Simulation summary

r2SCAN+rVV10 predicts that CoTi [Pm-3m] (on the lattice of CoFe) (remark: doubtful) has a net spin moment of 0.4 μB per atom.